Calculated properties

We ran r2SCAN + spin-orbit coupling on tetragonal SrBi₂O₄ in I4₁, no. 80 and found that its r2SCAN gap with the coupling is 2.65 eV.
We ran DFT-r2SCAN on monoclinic PdBiAs₂ in C2/m, no. 12 and found that its colour CIELAB (L*) is 80, its colour CIELAB (a*) is 0.00, its colour CIELAB (b*) is -1 and its colour CIELAB (C*) is 1.
When tetragonal Ta₄Nb₄Au in I4/mmm, no. 139 is calculated with DFT-r2SCAN, the unscreened plasma energy of free electrons is 4.82 eV, the least unscreened plasma energy over polarisations is 4.31 eV, the lowest plasmon is 20.87 eV, the plasmonic quality −ε1/ε2 at 633 nm is 0.29, the sunlight absorbed by an opaque piece is 34 % and the daylight through a 10 nm film is 20 %.
When D019 Co₃Pt is calculated with DFT-r2SCAN, the mean Bader basin volume (Co) is 10.1 Å³ and the mean Bader basin volume (Pt) is 17.6 Å³.